First-principles data

formula, space group, system, theory, remark, result, measured
Zr-Ti-Co-Pt compound Zr2Ti2CoPt, C2/m, -, EAM (force field), -, V/N 18 Å^3/atom, -
HfTa2Nb2Si5 (hafnium tantalum niobium silicide), R3m, -, SevenNet-0 (machine-learned potential), doubtful: it relaxed to a cell whose proportions differ from the given one's by over 8%, V/N 17 Å^3/atom, -
rutile TiO2, P4_2/mnm, "under biaxial strain of -3% in the (001) plane, other dimensions fixed", Buckingham (force field), -, "E_strain 34.61 meV per atom; average in-plane normal stress (+ tensile, − compressive) -19.75 GPa", -
CoSb6Te2, P-62m, at p = 3 GPa, DFT-LDA, -, a 8.127 angstrom; c 3.760 angstrom; density 8.066 g cm⁻³; average nearest-neighbor distance 2.843 angstrom; min. Te–1NN distance 3.218 angstrom; d_max from Te to its first coordination shell 3.240 angstrom, -
M'-type TaLuO4, -, -, r2SCAN meta-GGA, -, calculated VBM–CBM gap 4.6 eV, -
Si2CGe, P-4m2, +2% (001) biaxial strain, WC, -, density of states within about 0.2 eV of the Fermi energy 0.145 states/eV per atom, -
CdZnTe2 (cadmium zinc telluride), R3m, -, DFT (PBE), -, V/N 33 Å^3/atom, -
YTe2I2, -, nanosheet, DFT (PBEsol), -, lowest Γ-point phonon frequency excluding acoustic modes (imaginary reported as negative) 17.16 cm^-1, -
InGa2NAs2, P3m1, -, PET-OMAD-S (machine-learned potential), -, V/N 20 Å^3/atom, -
TiHfPbSrO6, Pmmm, -1.5% (001) biaxial strain, DFT (PBEsol), -, V/N 13 Å^3/atom, -
BiSb (bismuth antimonide), R3m, -, TPSS, -, formation energy per atom 0.0 eV/atom, -
SnGeO4, Immm, -, r2SCAN meta-GGA, -, V/N 11 Å^3/atom, -
In3GaP4 (indium gallium phosphide), Amm2, strained +1.12% in shear between [100] and [010], DFT (PBEsol), without LO-TO splitting, top zone-centre optical mode 339 cm^-1, -
Ba3GeSe4, Pm-3m, -, PET-MAD-S 1.6 (machine-learned potential), -, V/N 34 Å^3/atom, -
ZnSiO3, R32, -, HSE06@PBE, -, calculated VBM–CBM gap 5.3 eV, -
HfZrB2 (hafnium zirconium boride), P4/mmm, -, r2SCAN meta-GGA, -, density of states within about 0.2 eV of the Fermi energy 0.539 states/eV per atom; average Fermi velocity 6.866 10⁵ m/s, -
La-In compound La5In3, P6_3/mcm, -, PBE+D3(BJ), doubtful: it relaxed to a cell whose proportions differ from the given one's by over 8%, calculated VBM–CBM gap 0.0 eV, -
FeNiB2 (iron nickel boride), Pmn2_1, strained +6.75% in shear between [001] and [010], DFT (PBE), -, average nearest-neighbor distance 1.955 angstrom; min. B–1NN distance 1.833 angstrom; d_max from B to its first coordination shell 2.237 angstrom, -
CrO (chromium oxide), P4_2/mmc, +1.6% (001) biaxial strain, SCAN, -, "orientationally averaged effective hole mass (harmonic average) 1.388 m₀; largest on-site spin moment 3.371 μ_B; E_strain 2.927 meV per atom; average in-plane normal stress (+ tensile, − compressive) 2.942 GPa", -
SnF2 (tin fluoride), Fm-3m, -, SevenNet-l3i5 (machine-learned potential), -, formation energy per atom -2.2 eV/atom, "SnF2 (monoclinic, C2/c): formation enthalpy -649 kJ/mol, or -2.24 eV/atom"
Ge3Si, P3m1, +3.6% uniaxial strain along [11-20], DFT (PBEsol), -, a 3.965 angstrom; c 19.51 angstrom; density 4.511 g cm⁻³; average nearest-neighbor distance 2.427 angstrom; min. Ge–1NN distance 2.420 angstrom; d_max from Ge to its first coordination shell 2.477 angstrom, -
Bi2Sc2AsCl, P3m1, -, r2SCAN+D3(BJ), -, formation energy per atom -0.7 eV/atom, -
HfWN2 (hafnium tungsten nitride), P-6m2, uniaxially strained by -2.4% along [0001], DFT (PBE), -, density of states within about 0.2 eV of the Fermi energy 0.375 states/eV per atom; E_strain 6.742 meV per atom; uniaxial normal stress (compression negative) -7.669 GPa, -
In3NPAs, Imm2, -, SCAN, -, V/N 23 Å^3/atom, -